First-principles data

Sn₄Ir₄Sr₃ [I-42m, no. 121], neutral Sn antisite on the Sr site, supercell of 33 atoms by r²SCAN -> average outward relaxation of the first-neighbor shell around the defect -0.029 Å, largest atomic shift in the host crystal 0.188 Å
TiWMo2Si8 [P4/mmm], neutral Ti vacancy, 48-atom cell by r²SCAN -> average outward relaxation of the first-neighbor shell around the defect -0.031 Å, largest atomic shift in the host crystal 0.047 Å
InZn₂Ca₂ [P4/mbm, no. 127], neutral vacancy on the Ca sublattice, supercell of 30 atoms by r²SCAN -> average outward relaxation of the first-neighbor shell around the defect -0.276 Å, largest atomic shift in the host crystal 0.308 Å
In3Ga5Se6S2 [Pm], neutral S vacancy (next to 3 Ga), 32-atom cell by r2SCAN+D3(BJ) (remark: doubtful: the cell, or its vacuum, may be too small for this result) -> average outward relaxation of the first-neighbor shell around the defect 0.373 Å, largest atomic shift in the host crystal 0.736 Å